First-principles data

| Crystal | Space group | System | Method | Remark | Surface energy σ [J/m2] | measured |
|---|---|---|---|---|---|---|
| α-LiFeO2-type lithium indium oxide(100) surface | - | 10.8 Å thick | PBE | doubtful: it includes the strain energy of another functional's geometry | 0.62 | - |
| SrSi2 | I41/amd | (110) surface, 6.1 Å film | vdW-DF-cx | doubtful: it includes the strain energy of another functional's geometry | 0.94 | - |
| zinc-blende GaN | F-43m | (110) surface, 6.4 Å film | PBEsol | - | 1.92 | - |
| Hf1 Si2 Ti1(010) surface | Pmc2₁, orthorhombic | 15.4 Å thick | WC | doubtful: it includes the strain energy of another functional's geometry | 2.59 | - |
| CaV2O6 | C2/m | (110) surface, 10.3 Å film | CHGNet 0.3.0 (machine-learned potential) | - | 0.31 | - |
| GeSiO4 | P21 | (001) surface, 14.3 Å film | PET-MAD-S 1.6 (machine-learned potential) | - | 1.70 | - |
| half-Heusler yttrium platinum antimonide(110) surface | - | 9.2 Å thick | PET-OMAD-S (machine-learned potential) | - | 1.28 | - |
| Co2 Hf1 Si2(100) surface | I4/mmm, tetragonal | 7.4 Å thick | PET-OMat-S (machine-learned potential) | - | 2.45 | - |
| ZrO2 | P42/nmc | (100) surface, 7.2 Å film | LDA | doubtful: it includes the strain energy of another functional's geometry | 1.34 | ZrO2 (tetragonal, P42/nmc): mean surface energy = 0.9 J/m² (powder, nanostructure, surface enthalpy, nanocrystalline, area from XRD crystallite size, oxide melt solution calorimetry) |
| Co6 Mo1 Si6(101̄1) surface | P6/mmm, hexagonal | 3.7 Å thick | PET-OMat-S (machine-learned potential) | - | 1.84 | - |
| La1 O1 S1(110) surface | Cmce, orthorhombic | 10.9 Å thick | revPBE | doubtful: it includes the strain energy of another functional's geometry | 0.82 | - |
| hexagonal delafossite copper scandium oxide(112̄0) surface | - | 6.4 Å thick | PBEsol | - | 1.06 | - |
| Cd2AsCl | P3m1 | (11-20) surface, 6.6 Å film | r2SCAN | doubtful: it includes the strain energy of another functional's geometry | 0.22 | - |
| cementite-type Pd₃P(010) surface | - | 11.1 Å thick | PET-MAD-S 1.6 (machine-learned potential) | - | 1.45 | - |
| purple plague (AuAl2) | Fm-3m | (110) surface, 4.3 Å film | PBE | - | 1.06 | - |
| Ge4 Nb1 Ti1(110) surface | F222, orthorhombic | 6.5 Å thick | r2SCAN | - | 1.36 | - |